[hybrid DFT (HSE06)] monoclinic HfO2(100) surface, 5.0 Å slab: valence band maximum below the vacuum level = 8.36 eV
[r2SCAN+D3(BJ)] B2 O6 U1 [C2, No. 5], two-dimensional structure, 2-layer slab: valence band maximum below the vacuum level = 8.28 eV
[HSEsol] SrSnS3 [R-3], (11-20) surface, 13.6 Å film: valence band maximum below the vacuum level = 6.49 eV
[DFT (r2SCAN)] Cu1 Nb2 O6, slab model of the (100) surface, ≈11-Å-thick layer with the outermost O substituted by S, indices in the ordered crystal's lattice basis (remark: doubtful): valence band maximum below the vacuum level = 6.46 eV
[DFT (LDA)] Pb4 S2 Se1 Te1(100) surface [C2/m, No. 12], 7.0 Å slab: valence band maximum below the vacuum level = 5.30 eV
[r2SCAN+D3(BJ)] Al2 C1 S1(110) surface [I-42d, No. 122], 5.3 Å slab: valence band maximum below the vacuum level = 5.26 eV
[AM05] Br4 I2 Rb2 Ti1(010) surface [C2/m, No. 12], 11.2 Å slab: valence band maximum below the vacuum level = 5.71 eV
[DFT-PBEsol] Se4 Sr5 Te1(001) surface [I4/m, No. 87], 6.3 Å slab: valence band maximum below the vacuum level = 4.63 eV
[hybrid DFT (HSE06)] CsK4H5 [C2/m], (100) surface, 11.7 Å film: valence band maximum below the vacuum level = 4.38 eV
[HLE17] HgGeSe [Pmn21], (100) surface, 11.6 Å film: valence band maximum below the vacuum level = 5.72 eV
[DFT-PBEsol] Se1 Te4 Zn5(010) surface [Cm, No. 8], 4.2 Å slab: valence band maximum below the vacuum level = 5.44 eV
[HISS] Ba1 O3 Zr1(11-20) surface [R-3c, No. 167], 5.9 Å slab: valence band maximum below the vacuum level = 6.26 eV